Simulation summary

SnSe (Ama2, orthorhombic) by r²SCAN -> magnetic moment per atom 0.00 μB per atom